Computed values

[r2SCAN+rVV10] β-Si3N4(0001) with 6.0 F and 6.0 NH per nm², after replacing 1.3 N per nm² by 3 F each, reaction N(surface) + 3/2 F2(g) → 3 F(surface) + 1/2 N2(g), 1.50 nm² cell (remark: not checked against measurements; a rebuilt layer, which a real surface needn't reach): mean reaction energy (from zero up to this coverage) = -9.87 eV
[rev-vdW-DF2//r2SCAN+rVV10] bare Ru(0001), reaction Ru(chd)(CO)3 → C9H7O3Ru* + H* (by C-H scission; Ru(chd)(CO)3 = tricarbonyl(1,3-cyclohexadiene)ruthenium) at a full inhibitor layer of (dimethylamino)trimethylsilane (bound by SiMe3(NMe2) → SiC5H14N* + ½ H2; 1.9 per nm²), 1.57 nm² cell (remark: not checked against measurements; the inhibitors move aside, over an unknown barrier): reaction energy (from the separated reactants to the adsorbed products) = -1.94 eV
[r2SCAN+rVV10//rev-vdW-DF2] surface step SiCl₂N(CH₃)₂(ads) → SiClN(CH₃)₂(ads) + Cl(ads) on CsCl-structured RuSi(110) with mixed Ru/Si termination (remark: the same calculation in rev-vdW-DF2 missed its lab check): activation barrier from the adsorbed reactant = 0.59 eV
[r2SCAN+rVV10] a free-standing (100) film of 6 cation layers cut from non-polar orthorhombic (Pbcn) ZrO2, indexed on a 5.0 × 5.6 × 5.2 Å cell, in-plane lattice relaxed, with areas as cut, bare (remark: not checked against measurements; the Pbcn crystal isn't quite a minimum; the film left that phase as it relaxed, and what it became depends on the search): excess energy per surface area (mean of both faces, relative to the crystal) = 1.645 J/m², energy relative to the bulk monoclinic (P21/c) phase = 640.5 meV per cation, magnitude of the difference between its faces' vacuum levels = 0.26 eV
[transition-state theory on r2SCAN+rVV10] bare W(110) surface, (cyclopentadienyl)tris(dimethylamido)hafnium adsorbed on a full inhibitor layer of 1,3-dimethylimidazol-2-ylidene (bound by IMe → C5H7N2* + ½ H2; 3.4 per nm²), less one molecule per cell,, lateral cell area: 1.48 nm² (remark: not checked against measurements; with estimated vibrations): Arrhenius activation energy of molecular desorption (250 °C) = 0.90 eV, log10 of the prefactor of molecular desorption in s⁻¹ (250 °C) = 19.1, log10 of the rate constant of molecular desorption in s⁻¹ (150 °C) = 8.3, log10 of the rate constant of molecular desorption in s⁻¹ (250 °C) = 10.4, log10 of the rate constant of molecular desorption in s⁻¹ (350 °C) = 11.8
[HSE06 hybrid DFT] HfO₂ on (001) Si with a nitrided SiO₂ IL, O atom (bonded to 2 Si at 1.65 to 1.71 Å with an angle of 142°; 2.9 Å from the defect's centre; 1.2 Å into the amorphous SiO2 from the Si/SiO2 interface at the channel's upper face) at a Si dangling bond (backed by three Si) (charge 0; spin moment 1 μB; 1.1 Å into the Si from the Si/SiO2 interface at the channel's upper face) in a stack (remark: one small model of the interface): intrinsic-atomic-orbital (IAO) charge of O (ground state) = -0.89 e
[HSE06 + a hydrogenic model with r2SCAN's band mass] ZnInGaO4 [R3m], interstitial Mg (remark: a lower state may be missing; the host's gap may be too narrow; this method missed its lab check): transition level above valence band (+2/+1) = 2.93 eV, transition level below conduction band (+2/+1) = 0.11 eV, transition level above valence band (+1/0) = 3.01 eV, transition level below conduction band (+1/0) = 0.03 eV
[r2SCAN-D4//ωB97X-D3(BJ)] RuH⁻ formation through loss of neutral PF₃ in DEA to gaseous RuH(PF₃) (remark: not checked against measurements): thermochemical threshold energy at 0 K = 1.55 eV
[HSE06-D3(BJ)//r2SCAN+rVV10] amorphous AlOF model, reaction Al(CH3)2* + F* → Al vacancy + AlF(CH3)2(g) at a top Al atom (originally bonded to 4 F and 2 O), rebuilt surface structure, A_cell = 1.39 nm² (remark: not checked against measurements; a state may be metastable; one site of one small amorphous model): desorption energy of the etch product = 4.04 eV
[HSE06-D3(BJ)//r2SCAN+rVV10] bulk ScF₃ crystal [Pm-3m], etch reaction ScF3(s) + 3 HI(g) → ScI3(g) + 3 HF(g) (remark: only r2SCAN+rVV10 has a lab check's verdict): overall reaction energy per atom removed = 4.05 eV
[scalar-relativistic r2SCAN] an isolated pair of neutral Kr and Ir atoms, lowest electronic state found, head-on collision, by centre-of-mass energy (remark: not checked against measurements): distance of closest approach (at 300 eV) = 0.941 Å, distance of closest approach (at 1000 eV) = 0.696 Å, distance of closest approach (at 3000 eV) = 0.512 Å
[r2SCAN+rVV10] α-cristobalite SiO₂(101) surface with 4.9 single silanol groups per nm², band of the O-H stretch of OH bonded to Si (3 modes per cell) at the reacting site before the step O-H* + Si(nPr)(OMe)3 → O-Si(nPr)(OMe)2* + MeOH, lateral cell size 1.6 nm² (remark: such values missed their lab check in r2SCAN+rVV10): harmonic wavenumber (intensity-weighted mean) = 3773 cm-1, anharmonic wavenumber (Morse estimate) = 3582 cm-1, harmonic wavenumber with D in place of H = 2747 cm-1
[scalar-relativistic r2SCAN] an isolated pair of neutral Ir and Au atoms, lowest electronic state found, positive if the Au end is positive: dipole moment (0.45 Å apart) = 0.12 D, dipole moment (0.5 Å apart) = -0.72 D, dipole moment (0.6 Å apart) = -0.42 D, dipole moment (0.7 Å apart) = -0.56 D, dipole moment (0.8 Å apart) = -1.36 D, dipole moment (0.9 Å apart) = 1.14 D
[scalar-relativistic r2SCAN] an isolated pair of neutral Pd and Cd atoms, lowest electronic state found: energy of the next electron configuration found above the lowest (0.35 Å apart) = 0.41 eV, energy of the next electron configuration found above the lowest (0.4 Å apart) = 0.25 eV, energy of the next electron configuration found above the lowest (0.45 Å apart) = 0.76 eV, energy of the next electron configuration found above the lowest (0.9 Å apart) = 0.32 eV, energy of the next electron configuration found above the lowest (1 Å apart) = 0.61 eV, energy of the next electron configuration found above the lowest (1.1 Å apart) = 0.06 eV
[PBE0-D3(BJ)//ωB97X-D3(BJ)] gas-phase DI process e⁻ + SiF₂(OH) → 2e⁻ + SiF₂⁺ + OH (remark: not checked against measurements): thermochemical threshold energy at 0 K = 14.06 eV
[r2SCAN with HSE06 band edges] α-Ge, Ni interstitial defect, atoms exchanged with reservoirs of the pure elements (remark: an unsure finite-size correction; a lower state may be missing; not checked against measurements): formation energy with Fermi level in mid gap = 1.46 eV, most stable charge with Fermi level in mid gap = 0.00 e
[r2SCAN meta-GGA] Ga₂O₃ with an amorphous structure, Ga atom (bonded to 4 O at 1.77 to 2.00 Å), quenched structure 4, no defects (remark: such values missed their lab check; a learned potential made the glass): quadrupole coupling C_Q of ⁷¹Ga = -32.9 MHz, field-gradient asymmetry η = 0.67
[r2SCAN+rVV10] F-terminated bixbyite In₂O₃(111) (fluorinated, 3.4 bridging F nm⁻²) with an additional 0.6 HF nm⁻² adsorbed, lateral cell area of 1.78 nm²: mean Bader charge before the modification (surface In bonded to 1 F of the added atoms) = 1.90 e, mean Bader charge after the modification (surface In bonded to 1 F of the added atoms) = 1.95 e, mean length of the intact back bonds to O before the modification (surface In bonded to 1 F of the added atoms) = 2.159 Å, mean length of the intact back bonds to O after the modification (surface In bonded to 1 F of the added atoms) = 2.210 Å
[HSE06 hybrid DFT] near-interface Si_C defect in SiO₂/4H-SiC(112̄0), at a depth of 3.7 Å in the 4H-SiC from interface 2, site bound to 4 Si (remark: one site in one model; includes a wider rearrangement of the stack; not converged with the cell's size; its depth differs with its charge; this method missed its lab check): transition level above valence band of amorphous SiO2 (+3/+2) = 2.97 eV, transition level below conduction band of amorphous SiO2 (+3/+2) = 4.50 eV, transition level above valence band of 4H-SiC (+2/0) = 1.57 eV, transition level below conduction band of 4H-SiC (+2/0) = 1.56 eV, transition level above valence band of amorphous SiO2 (+2/0) = 3.70 eV, transition level below conduction band of amorphous SiO2 (+2/0) = 3.78 eV
[PBEsol ΔSCF on r2SCAN+rVV10 geometries] hydroxylated m-HfO₂(1̄11) with terminal and bridging OH coverages of 2.3 and 2.3 nm⁻², N atom (bonded to N) of intact adsorbed N2O, surface coverage 0.76 nm⁻² (remark: its lab check passed, but had no case like this; less sure, as electrons probably drifted into a level that the hole pulls down): core-level N 1s binding energy (from the vacuum level of the adsorbate-free surface, calibrated to one measured line) = 407.07 eV
[PBEsol (partly with r2SCAN force constants) + T-matrix and Boltzmann transport] w-AlN, Sb substitutional on Al, charge state -2, free-carrier scattering neglected, defect concentration 1 × 10²⁰ cm⁻³, directionally averaged (remark: the same calculation in r2SCAN missed its lab check on dopants that give free carriers; the defect's scattering is probably a little low; from a small supercell, whose images affect the defect strongly): lattice thermal conductivity at 300 K (with only the defect's force-constant change) = 98.3 W/(m K)
[HSE06-D3(BJ) on r2SCAN+rVV10 geometries] antiparallel bilayer of MoSe2 midway between AbA BaB and AbA CbC stacking, site letters run upward through the stack, cations lowercase and anions uppercase (remark: not checked against measurements; sensitive to the layer spacing, which this method didn't relax): energy relative to AbA BaB stacking = 38.97 meV per unit cell
[a collision-limit estimate on ωB97M(2)//PBE0-D3(BJ)] gas-phase reaction SbEt3 → SbEt2 + Et (remark: not checked against measurements): log10 of an upper bound on the high-pressure rate constant in s⁻¹ (200 °C) = -6.5, log10 of an upper bound on the high-pressure rate constant in s⁻¹ (300 °C) = -1.8, log10 of an upper bound on the high-pressure rate constant in s⁻¹ (400 °C) = 1.5
[r2SCAN-D4//ωB97X-D3(BJ)] gas-phase dissociative electron attachment e⁻ + SiCl2(NEt2) → SiCl(NEt2) + Cl⁻ (remark: not checked against measurements): thermochemical threshold energy at 0 K = -0.60 eV